Simulation summary

a-GaZnO (Ga:Zn = 1:5), Zn atom (with a share of the trapped electrons; neighbours O at 2.05, 2.06 and 2.14 Å; nearest metal Zn at 2.42 Å; 3.67 Å from the defect) at interstitial H (charge -1; as a hydroxyl; nearest metals Zn at 2.3 Å, Zn at 2.3 Å, Zn at 2.4 Å, Zn at 2.6 Å and Zn at 2.9 Å) by r2SCAN ΔSCF (remark: not checked against measurements; a learned potential made the glass; it may ionize in a larger cell; metals trap two of the electrons, and in HSE06 such forms are almost never as stable as charge +1; includes a lasting rearrangement of the glass; without the cell's charged background, about 0.2 eV higher per unit of positive charge) => Zn 2p core-level binding energy shift relative to the Zn average in the defect-free film -0.35 eV
a-GaZnO (Ga:Zn = 1:2), Zn atom (neighbours O at 1.93, 2.00 and 2.01 Å; H at 1.59 Å; nearest metal Zn at 2.74 Å; 1.59 Å from the defect) at an O vacancy holding one H (charge -1; as H on metal; the missing O was bonded to 1 Ga and 3 Zn; nearest metals Ga at 1.7 Å, Zn at 1.9 Å, Zn at 2.1 Å, Zn at 2.3 Å and Ga at 3.5 Å) by HSE06 ΔSCF on r2SCAN geometries (remark: not checked against measurements; a learned potential made the glass; metals trap two of the electrons, and in HSE06 such forms are almost never as stable as charge +1; without the cell's charged background, about 0.2 eV higher per unit of positive charge) => Zn 2p core-level binding energy shift relative to the Zn average in the defect-free film -0.14 eV